Q: What does optB88-vdW give for Os2ScY4Mg in R-3m, rhombohedral (remark: doubtful: it includes the strain energy of another functional's geometry)?
A: The energy of formation is -0.14 eV per atom.

Task: estimate the DFT-PBEsol result for ZnK4AsP in R3m, rhombohedral (+1.5% uniaxial strain along [11-20]) (remark: doubtful).
Answer: hole mass (harmonic mean over directions) 2.190 m_e

Task: estimate the MACE-MPA-0 (machine-learned potential) result for niobium diphosphide in I4/mmm, tetragonal (on the lattice of NbAs2).
Answer: shear modulus (Hill average) 61.12 GPa, Young's modulus (Hill average) 140.4 GPa, elastic constant C11 166.6 GPa, elastic constant C12 59.30 GPa, elastic constant C13 -3.73 GPa and elastic constant C33 168.4 GPa

Task: estimate the PBE+D3(BJ) result for CuSb2GaTe5 in P3m1 (+1.2% biaxial strain in the (0001) plane).
Answer: strain normal to the (0001) plane -1.403 %